Computed values

amorphous InGaZnO4 of low density (5.53 g/cm³), Zn atom (bonded to 4 O at 1.88 to 2.02 Å), defect-free, quenched sample 4 / HSE06 on r2SCAN geometries (remark: such values missed their lab check; a learned potential made the glass) / nuclear quadrupole coupling constant C_Q of ⁶⁷Zn -19.9 MHz
amorphous In-Ga-Zn oxide (In:Ga:Zn = 1:1:4), Zn atom (bonded to 4 O; 3.96 Å from the defect) at an O vacancy (charge 0; the missing O was bonded to 4 Zn; nearest metals Zn at 1.7 Å, Zn at 1.9 Å, Zn at 1.9 Å, Zn at 3.0 Å and In at 3.4 Å) / LAK on r2SCAN geometries (remark: such values missed their lab check; a learned potential made the glass) / nuclear quadrupole coupling constant C_Q of ⁶⁷Zn 23.5 MHz
amorphous oxide of In and Zn in the atomic ratio 1:3, Zn atom (bonded to 4 O; 3.98 Å from the defect) at an O vacancy holding one H (charge -1; as H on metal; the missing O was bonded to 1 In and 3 Zn; nearest metals Zn at 2.0 Å, Zn at 2.1 Å, Zn at 2.4 Å, In at 2.5 Å and Zn at 3.1 Å) / LAK on r2SCAN geometries (remark: such values missed their lab check; a learned potential made the glass; it may ionize in a larger cell; metals trap two of the electrons, and in HSE06 such forms are almost never as stable as charge +1; includes a lasting rearrangement of the glass) / nuclear quadrupole coupling constant C_Q of ⁶⁷Zn 24.8 MHz